Simulation summary

HfSiAs (P4/nmm)
functional: DFT-r2SCAN
decomposition energy (negative if stable): 21 meV/atom
DOS(E_F): 0.30 per eV per atom

CuGe₂Zr (P4/nmm)
functional: DFT-r2SCAN
decomposition energy (negative if stable): -15 meV/atom
DOS(E_F): 0.40 per eV per atom

IrSi2 (C2/m)
functional: DFT-r2SCAN
decomposition energy (negative if stable): 42 meV/atom
DOS(E_F): 0.14 per eV per atom

Cs₃S₅ (P1)
functional: r2SCAN+rVV10
decomposition energy (negative if stable): 26 meV/atom

AuPtZr (Cmcm)
functional: r2SCAN+rVV10
decomposition energy (negative if stable): -51 meV/atom
DOS(E_F): 0.32 per eV per atom

UScSi (P4/nmm)
functional: DFT-r2SCAN
decomposition energy (negative if stable): 35 meV/atom
DOS(E_F): 0.61 per eV per atom

BCRe₂Y (Cmcm)
functional: DFT-r2SCAN
decomposition energy (negative if stable): -23 meV/atom
DOS(E_F): 0.37 per eV per atom

BaFe₂KO₆ (R3̄m)
functional: r2SCAN+U
decomposition energy (negative if stable): 61 meV/atom

P₂Pr₃Pt (Cmcm)
functional: DFT-r2SCAN
decomposition energy (negative if stable): 30 meV/atom
DOS(E_F): 0.38 per eV per atom

BaScCu8 (R3m)
functional: DFT-r2SCAN
decomposition energy (negative if stable): 91 meV/atom
DOS(E_F): 0.54 per eV per atom

CsAsO3 (R-3)
functional: vdW-DF3-opt2
decomposition energy (negative if stable): 130 meV/atom

InPoTh (I4/mmm)
functional: DFT-r2SCAN
decomposition energy (negative if stable): 12 meV/atom
DOS(E_F): 0.57 per eV per atom